MgSc2Ga2 (100) [P4/mbm, #127], film thickness 10.9 Å by r²SCAN (remark: doubtful: it includes the strain energy of another functional's geometry) => specific surface energy 1.57 J/m²
ilmenite CdSnO3 [R-3] by PBEsol => enthalpy of formation -1.52 eV/atom
MgScGaSnN4 [Pm], C substituting for N (next to 1 Ga, 2 Mg and 1 Sn), under +3.6% of biaxial strain in the (100) plane (on the ordered crystal's own axes), 1 in 16 by PBEsol => a-axis lattice constant 5.198 angstrom, lattice parameter b 3.491 angstrom, c-axis length 6.116 angstrom, average distance from the dopant site to its 4 nearest neighbors 2.106 angstrom, relative change in volume per atom 1.348 %
ordered Mg0.5Zn0.5O [P3m1, #156] by PET-MAD-S 1.6 (machine-learned potential) => V/N 11.8 Å^3/atom
Li2Mg [Cmcm, #63], Sn(Mg), on 1 of 12 sublattice sites by PBE+D3(BJ) => DOS within ~0.4 eV of EF 0.445 states/eV per atom
Tl3AsSe2S (010) [Cm, #8], film thickness 9.6 Å by PBEsol => specific surface energy 0.26 J/m²
TiSiC2 [P3m1], N substituting for C (site 3 of 6), 16.7% N by HSE06 (remark: doubtful: the moment doesn't fit the electron count, so bands are partly filled on this k-mesh) => calculated widest DOS gap near the Fermi level EF 1.210 eV, calculated E_gap (HOMO-LUMO) 0.000 eV, total spin magnetic moment of the cell 0.520 μ_B, max. atomic spin moment ms 0.107 μ_B
FeCoPdNi [Pmmm, #47] by PBEsol => DOS within ~0.4 eV of EF 0.795 states/eV per atom, spin polarization near the Fermi level -56.67 %, max. atomic spin moment ms 2.895 μ_B
La2SO6 (001) [C2/c, #15], film thickness 4.0 Å by PBE => E_vac − E_CBM 0.35 eV
EuO, (110) film, approximately 9 Å thick, with Ce on the outermost Eu sites by r²SCAN => work function Φ 2.47 eV
SnGe4Si (11-20) [P3m1, #156], d_slab = 8.3 Å, hydrogen termination by PBE => calculated Eg (direct) 1.135 eV
Pb2CdAs2 (100) [Cmc21, #36], film thickness 9.0 Å by PBEsol => calculated Eg (direct) 0.378 eV
LiC [Immm, #71], B(C), on 1 of 16 sublattice sites by PW91 => total spin magnetic moment of the cell 1 μ_B, max. atomic spin moment ms 0.486 μ_B
ordered AlP0.5As0.5 [R3m, #160] by PBEsol => hole eff. mass (directional harmonic avg.) 0.275 m₀, polycrystalline shear modulus in the Voigt-Reuss-Hill approximation 42.72 GPa, polycrystalline Young's modulus (Hill) 108.6 GPa, single-crystal elastic constant C11 144.5 GPa, single-crystal elastic constant C12 51.10 GPa
TaVWSi6 [I4mm], (110) surface, 4.5 Å film by PBEsol => mean NN distance 2.495 angstrom, geometric slab thickness excluding atomic radii 2.562 angstrom, minimum distance between any two atoms 2.424 angstrom
SnSiO4 [Pc], neutral O interstitial, 24-atom cell by HSE06 => calculated widest DOS gap near the Fermi level EF 3.966 eV, calculated E_gap (HOMO-LUMO) 3.966 eV
portlandite (CaH2O2), sheet, N = 2 layers by revPBE+D3(BJ) => calculated Eg (direct) 3.731 eV
Ge2N2O (010) [Cmc21, #36], film thickness 8.8 Å by PBE => E_vac − E_CBM 4.93 eV
Cd2Mg6Hg2S8TeSe [Pm, #6] by PBEsol => hole eff. mass (directional harmonic avg.) 0.339 m₀, mixing energy relative to Cd2Hg8S8TeSe and Cd2Mg8S8TeSe in the Pm structure -0.983 meV/atom
Ag3In2BiO6 [C2/m], neutral O vacancy (site 2 of 2), 36-atom cell by HSE06 => calculated widest DOS gap near the Fermi level EF 1.634 eV, calculated E_gap (HOMO-LUMO) 1.634 eV
Pb2PF [R-3m] by LDA (remark: doubtful: it includes the strain energy of another functional's geometry) => enthalpy of formation -0.86 eV/atom
Au5CuSn6 [P-3m1] by optB88-vdW (remark: doubtful: it includes the strain energy of another functional's geometry) => enthalpy of formation -0.07 eV/atom
PbSn4Se5 (100) [I4/mmm, #139], film thickness 4.2 Å by PBEsol => specific surface energy 0.25 J/m²
Ta2NbN3 (010) [Imm2, #44], film thickness 4.5 Å by r²SCAN (remark: doubtful: it includes the strain energy of another functional's geometry) => specific surface energy 3.39 J/m²